First-principles data

formula; symmetry; functional; volume per atom [A^3/atom]
Y4Sb3Se; R-3m; DFT (r2SCAN); 28
Ta₂Mn₃Ru; #194; DFT (r2SCAN); 14
TiCoB₃; #63; DFT (r2SCAN); 8
Mg₈NbPd₄₀Sb₇; #139; DFT (r2SCAN); 17